Simulation summary

Bi1 In1 S6 Sb2 (R3m, No. 160) by rVV10 => lowest optical phonon at the zone centre (negative if imaginary) 20.34 cm⁻¹